Calculated properties

a collision-limit estimate on CCSD(T)//PBE0-D3(BJ) predicts that the gas-phase reaction SiF3(OCH2CF3) → SiF3 + OCH2CF3 (remark: not checked against measurements) has a log10 of the upper limit to the high-pressure-limit rate constant (s⁻¹) at 200 °C of -39.0, a log10 of the upper limit to the high-pressure-limit rate constant (s⁻¹) at 300 °C of -28.7 and a log10 of the upper limit to the high-pressure-limit rate constant (s⁻¹) at 400 °C of -21.5. scalar-relativistic r2SCAN gives a pair of neutral La and Bi atoms in vacuum (head-on impact, CM-frame energies, lowest electronic state obtained) (remark: not checked against measurements) a classical turning point at 300 eV of 1.065 Å, a classical turning point at 1000 eV of 0.795 Å and a classical turning point at 3000 eV of 0.584 Å.